| compound | space group | functional | volume per atom [A^3/atom] |
|---|---|---|---|
| Hf$_{5}$In | P-62m | r2SCAN | 22.0 |
| Sr$_{4}$LiAg$_{3}$Te$_{4}$F$_{4}$ | I-42m | PBEsol | 21.7 |
| BaVF$_{6}$ | R-3m | r2SCAN | 14.0 |
| Ti$_{3}$CoSi$_{2}$ | Pnnm | r2SCAN | 14.2 |
| Fe$_{2}$Co$_{5}$Pd$_{5}$ | C2/m | PBEsol | 12.5 |
| cubic perovskite RbPbBr$_{3}$ | - | PBEsol | 40.3 |
| CsRbBr2F2 | I4mm | HSE06 | 29.9 |
| BiSeCl | P2$_{1}$/m | r2SCAN+D3(BJ) | 30.1 |
| Pd3AgCu3AuIn4 | P3m1 | PBEsol | 16.2 |
| Sc4SnBiN2 | P-6m2 | r2SCAN | 17.3 |
| MgPb2SSe2 | P3m1 | PBEsol | 24.8 |
| Au8Ag | I4/mmm | PET-OMat-S (machine-learned potential) | 17.9 |